{"formula": "H_i in a-In-Ga-Zn-O (In:Ga:Zn = 10:1:1)", "case": "177-atom sample no. 5", "xc": "HISS + transition-state theory with r2SCAN prefactors", "remark": "a learned potential made the glass; the activation energy is too high, to judge by measurements", "Arrhenius activation energy of the defect diffusivity (q = +1, 100–400 °C) [eV]": 1.63, "lg(D0 / cm² s⁻¹), charge state +1, Arrhenius fit over 100–400 °C": -0.7}